monoclinic AgAuIn$_{6}$Ni$_{4}$ (#10) was studied in r²SCAN+rVV10, where its DOS within ~0.4 eV of E$_{F}$ equals 0.433 states/eV per atom.

An Al atom occupying a Co lattice site (Al$_{\mathrm{Co}}$) (site 6 of 6) in orthorhombic AgCo$_{6}$Cu$_{7}$ (#38) (with 8.33% aluminum) was studied in r²SCAN, where its DOS within ~0.4 eV of E$_{F}$ equals 0.606 states/eV per atom, its spin polarisation of the electronic states near the Fermi level equals -51.35 %, its net μ$_{spin}$ per cell equals 19.61 μ_B and its highest spin moment of any atom equals 2.042 μ_B.

Within r²SCAN, the (0 0 1) monoclinic Ca$_{4}$InPd surface (#15) (11.2 Å thick) is found to have a surface energy γ of 0.68 J/m^2.

Within SevenNet-0 (machine-learned potential), tetragonal O$_{2}$RbSc (#122) is found to have a modulus of rigidity (Hill average) of 19.15 GPa, a Young's modulus (Voigt–Reuss–Hill average) of 50.33 GPa, a C$_{11}$ of 83.50 GPa, a C$_{12}$ of 24.51 GPa, a C$_{13}$ of 37.29 GPa and a C$_{33}$ of 48.74 GPa.